Computed values

[r²SCAN] InGaZnO4 in a low-density amorphous state at 5.24 g/cm³, 12 O atoms (those within 4 Å of the defect) at an O vacancy holding one H (charge +1; as H on metal; the missing O was bonded to 1 Ga and 2 Zn; nearest metals Ga at 1.6 Å, Zn at 2.0 Å, Zn at 2.1 Å, Zn at 3.4 Å and Ga at 3.6 Å) (remark: not checked against measurements; a learned potential made the glass; without the cell's charged background, about 0.2 eV higher per unit of positive charge): initial-state ⟨E_B(defect) − E_B(no defect)⟩ for the O 1s level of the same atoms = 0.13 eV